TASK on r²SCAN+rVV10 geometries predicts that 2H-WS$_{2}$ (P63/mmc) doped on the S site to As/(As + S) = 6.25% (2.3×10²¹ cm⁻³) (bulk layered host at its undoped r2SCAN+rVV10 lattice constants, regularly spaced neutral dopants, without spin-orbit effects) (remark: the same calculation in HSE06 missed its lab check) has a rigid-band optical effective mass of the undoped host along the c axis at the same hole density of 1.17 mₑ and an optical mass m*$_{opt}$ normal to c (undoped host, rigid bands, same hole concentration) of 0.724 mₑ. LAK on r²SCAN+rVV10 geometries predicts that 2H-WS$_{2}$ (P63/mmc) doped on the W site to V/(V + W) = 12.5% (2.3×10²¹ cm⁻³) (bulk layered host at its undoped r2SCAN+rVV10 lattice constants, regularly spaced neutral dopants, without spin-orbit effects) (remark: the same calculation in HSE06 missed its lab check) has a rigid-band optical effective mass of the undoped host along the c axis at the same hole density of 1.09 mₑ and an optical mass m*$_{opt}$ normal to c (undoped host, rigid bands, same hole concentration) of 0.764 mₑ. TASK on r²SCAN geometries gives Si$_{3}$Ge:B (P-4m2, [B] = 1.9×10²⁰ cm⁻³, 1.56% of Ge sites) (ordered-alloy model without spin-orbit coupling, periodic arrangement of neutral dopant atoms, undoped bulk r2SCAN cell dimensions) (remark: the same calculation in HSE06 missed its lab check) a rigid-band optical effective mass of the undoped host along the c axis at the same hole density of 0.283 mₑ and an optical mass m*$_{opt}$ normal to c (undoped host, rigid bands, same hole concentration) of 0.288 mₑ. TASK on r²SCAN geometries gives heavily antimony-doped 4H-SiC (P6_3mc) with 1.56% carbon-site substitution (7.6×10²⁰ cm⁻³) (charge-neutral periodic doping, hexagonal site bonded to 4 silicon atoms, cell fixed to the undoped r2SCAN lattice, dopant site symmetry 3m, no spin-orbit interaction) (remark: the same calculation in HSE06 missed its lab check; another form is close in energy, and other methods may prefer it) an electron optical mass parallel to c for the rigid-band host at equal carrier concentration of 0.497 mₑ and an optical effective mass perpendicular to the c axis (undoped host, rigid bands, same electron concentration) of 0.373 mₑ. DFT (r2SCAN) predicts that InGaZnO$_{4}$:Si (R3m) at a doping concentration of 7.7×10²⁰ cm⁻³ (6.25% of Ga replaced) (gallium and zinc occupying different crystal layers, neutral dopant superlattice, r2SCAN cell parameters of the undoped host, SOC excluded) (remark: the same calculation in HSE06 missed its lab check) has an electron optical mass parallel to c for the rigid-band host at equal carrier concentration of 0.395 mₑ and an optical effective mass perpendicular to the c axis (undoped host, rigid bands, same electron concentration) of 0.389 mₑ. DFT (r2SCAN) predicts that SnO$_{2}$ (P42/mnm) doped on the Sn site at an atomic ratio P/(P+Sn) of 6.25% (1.7×10²¹ cm⁻³) (neutral dopants arranged periodically, fixed undoped r2SCAN cell, without spin-orbit interaction) (remark: the same calculation in HSE06 missed its lab check) has an electron optical mass parallel to c for the rigid-band host at equal carrier concentration of 0.399 mₑ and an optical effective mass perpendicular to the c axis (undoped host, rigid bands, same electron concentration) of 0.489 mₑ. TASK on r²SCAN geometries predicts that ZnO:Ta (P6₃mc) with [Ta] = 8.8×10²⁰ cm⁻³ (2.08% of Zn sites) (periodic dopant array, charge state q = 0, cell fixed to the undoped r2SCAN lattice, local symmetry 3m, no SOC) (remark: the same calculation in HSE06 missed its lab check) has an electron optical mass parallel to c for the rigid-band host at equal carrier concentration of 0.420 mₑ and an optical effective mass perpendicular to the c axis (undoped host, rigid bands, same electron concentration) of 0.439 mₑ. TASK on r²SCAN geometries predicts that Si$_{3}$Ge:Al (P-4m2, [Al] = 7.5×10²⁰ cm⁻³, 6.25% of Ge sites) (ordered-alloy model without spin-orbit coupling, periodic arrangement of neutral dopant atoms, undoped bulk r2SCAN cell dimensions) (remark: the same calculation in HSE06 missed its lab check) has a rigid-band optical effective mass of the undoped host along the c axis at the same hole density of 0.314 mₑ and an optical mass m*$_{opt}$ normal to c (undoped host, rigid bands, same hole concentration) of 0.315 mₑ. HSE06 on r²SCAN+rVV10 geometries predicts that 2H-MoS2 (P63/mmc) with V on 4.17% of the Mo sites (7.7×10²⁰ cm⁻³) (bulk layered crystal, periodic array of neutral dopants, at the undoped r2SCAN+rVV10 lattice, no spin-orbit coupling) (remark: this method missed its lab check) has a rigid-band optical effective mass of the undoped host along the c axis at the same hole density of 0.991 mₑ and an optical mass m*$_{opt}$ normal to c (undoped host, rigid bands, same hole concentration) of 0.732 mₑ. TASK on r²SCAN geometries gives 1.5×10²¹ cm⁻³ Al-doped Si$_{3}$Ge (P-4m2 host, Si-site dopant fraction 4.17%) (ordered alloy, periodic array of neutral dopants, site beside 2 Si and 2 Ge, at the undoped r2SCAN lattice, site symmetry mm2, no spin-orbit coupling) (remark: the same calculation in HSE06 missed its lab check; another form is close in energy, and other methods may prefer it) a rigid-band optical effective mass of the undoped host along the c axis at the same hole density of 0.344 mₑ and an optical mass m*$_{opt}$ normal to c (undoped host, rigid bands, same hole concentration) of 0.343 mₑ. DFT (r2SCAN) predicts that Si$_{3}$Ge:In (P-4m2, [In] = 7.5×10²⁰ cm⁻³, 2.08% of Si sites) (ordered alloy, periodic array of neutral dopants, site beside 2 Si and 2 Ge, at the undoped r2SCAN lattice, site symmetry mm2, no spin-orbit coupling) (remark: the same calculation in HSE06 missed its lab check; another form is close in energy, and other methods may prefer it) has a rigid-band optical effective mass of the undoped host along the c axis at the same hole density of 0.343 mₑ and an optical mass m*$_{opt}$ normal to c (undoped host, rigid bands, same hole concentration) of 0.344 mₑ. HSE06 on r²SCAN geometries predicts that 1.0×10²¹ cm⁻³ P-doped SiC (polytype 4H, P63mc, C-site dopant fraction 2.08%) (charge-neutral periodic doping, hexagonal site bonded to 4 silicon atoms, cell fixed to the undoped r2SCAN lattice, dopant site symmetry 3m, no spin-orbit interaction) (remark: this method missed its lab check; another form is close in energy, and other methods may prefer it) has an electron optical mass parallel to c for the rigid-band host at equal carrier concentration of 0.616 mₑ and an optical effective mass perpendicular to the c axis (undoped host, rigid bands, same electron concentration) of 0.364 mₑ.